Computed values

With DFT (PBEsol), we obtain for Sb substituting for N (site 2 of 4) in monoclinic ordered Ga2.5Al0.5N2As (space group Cm, monoclinic) (1 in 12) a calculated gap between the highest occupied and lowest unoccupied levels of 0.000 eV. Calculations on the (11-20) surface of Ba2PI (space group R-3m) (4.7 Å film) with r2SCAN+SOC (remark: doubtful: it includes the strain energy of another functional's geometry) yield an E_surf of 0.46 J/m2. Calculations on the (001) surface of YbNi4As2 (space group P42/mnm) (7.4 Å film) with DFT (PBEsol) yield an E_surf of 1.79 J/m2. Calculations on monoclinic francium yttrium lutetium sulfide (Fr3YLu2S6) (space group C2/m, monoclinic) with DFT (PBEsol) yield an average ε_∞ of 5.573 and a static refractive index n(0) averaged over directions of 2.361. Calculations on Nb substituting for Sc (site 2 of 3) in monoclinic Sc5Ir6Sn intermetallic (space group C2/m, monoclinic) (1 in 10) with DFT (PBEsol) yield an energy of substitution of 1.42 eV. Calculations on a neutral Si-site vacancy in orthorhombic zirconium nickel silicide (ZrNiSi) (space group Pnma, orthorhombic) (24-atom cell) with DFT (r2SCAN) yield an electronic density of states near the Fermi level (within about 0.4 eV) of 0.548 states/eV per atom. With DFT (r2SCAN), we obtain for KLi2Sb (space group Pmmn) an enthalpy of formation of -0.70 eV per atom. With WC, we obtain for a (110)-oriented surface of tetragonal V4W3Cr intermetallic (space group P4/mmm, tetragonal) (6.4 Å film) (remark: doubtful: it includes the strain energy of another functional's geometry) an E_surf of 3.39 J/m2. Calculations on Pt substituting for Ag (next to 3 Ga and 6 Sc) in trigonal ScAgGa intermetallic (space group P31m, trigonal) (1 in 9) with hybrid DFT (HSE06) yield an energy of substitution of -2.82 eV. Calculations on a (11-20)-oriented surface of trigonal platinum cobalt germanide (PtCoGe) (space group P3m1, trigonal) (6.1 Å film) with BEEF-vdW yield an electronic density of states near the Fermi level (within about 0.2 eV) of 0.839 states/eV per atom, a spin polarization near the Fermi level of -41.44 % and a max. atomic spin moment m_s of 1.677 μB. With DFT (PBEsol), we obtain for cubic magnesium rhodium carbide (Mg2Rh6C) (space group Fm-3m, cubic) a volume of 13.3 Å3/atom. With DFT (r2SCAN), we obtain for a neutral O-site vacancy (site 2 of 3) in monoclinic lead tin oxide (PbSnO3) (space group C2/c, monoclinic) (40-atom cell, from the pure elements) a formation energy of 3.74 eV. Calculations on a (100)-oriented surface of tetragonal HfNbPd intermetallic (space group P4/nmm, tetragonal) (8.5 Å film) with DFT (r2SCAN) yield an average nearest-neighbor distance ⟨d_NN⟩ of 2.675 angstrom, an extent of the slab's atomic coordinates along the surface normal of 6.673 angstrom and a min. internuclear distance of 2.599 angstrom. With hybrid DFT (HSE06), we obtain for a neutral H-site vacancy (1-fold site) in tetragonal rubidium manganese hydride (Rb3MnH5) (space group I4/mcm, tetragonal) (36-atom cell) (remark: not the ground state; doubtful: the run may have ended in a false, metastable or unconverged electronic or spin state) an avg. 1NN radial relaxation around the defect (+ outward, − inward) of 0.172 angstrom and a largest displacement of a host atom of 0.298 angstrom. With DFT (PBEsol), we obtain for monoclinic ordered InP0.375Sb0.625 (space group Cm, monoclinic) an enthalpy of formation of -0.08 eV per atom. Calculations on tetragonal MgLi2SiSe4 (space group I-42m, tetragonal) with hybrid DFT (HSE06) yield a volume of 23.4 Å3/atom. With DFT-LDA, we obtain for a neutral In-site vacancy in orthorhombic InGaNAs (space group Pmm2, orthorhombic) (32-atom cell, from the pure elements) (remark: doubtful: it includes the strain energy of another functional's geometry) a formation energy of 0.88 eV. With r2SCAN+D3(BJ), we obtain for a (110)-oriented surface of tetragonal Ru2RhAl3 intermetallic (space group P4/mmm, tetragonal) (6.3 Å film) a workfunction of 4.78 eV. Calculations on tetragonal strontium palladium zinc silicide (Sr2Pd4ZnSi3) (space group P-4m2, tetragonal) with hybrid DFT (HSE06) yield an enthalpy of formation of -0.77 eV per atom. With DFT (r2SCAN), we obtain for a (11-20)-oriented surface of rhombohedral AgCu intermetallic (space group R-3m, rhombohedral) (4.1 Å film) a workfunction of 4.28 eV. With DFT (r2SCAN), we obtain for a neutral Ti-site vacancy (site 2 of 3) in hexagonal Ti7Co3 intermetallic (space group P63mc, hexagonal) (40-atom cell, Ti-rich) a formation energy of 2.28 eV. Calculations on the (100) surface of BeZn3Se4 (space group I-42m) (13.8 Å film) with DFT (r2SCAN) yield a conduction band minimum below the vacuum level of 4.86 eV. Calculations on NbSn2Se5S (space group Cm) with HISS yield an electronic density of states near the Fermi level (within about 0.4 eV) of 0.142 states/eV per atom. Calculations on a (010)-oriented surface of monoclinic Pt2NiCuAl6 intermetallic (space group Cm, monoclinic) (4.1 Å film) with GAM yield a calculated bandgap energy of 0.00 eV.